DFT results

Ba3Si2O4Te3 (#160) by an independent-particle absorption spectrum (r2SCAN, shifted to G0W0's gap) → Δn at 285 nm 0.257, index of refraction n for 285 nm light 2.60, calculated energy of the absorption threshold above the fundamental gap 0.71 eV
LiTaMoO6 (P-421m) by an independent-particle absorption spectrum (r2SCAN, shifted to G0W0's gap) → Δn at 285 nm 0.183, index of refraction n for 285 nm light 2.70, calculated energy of the absorption threshold above the fundamental gap 0.62 eV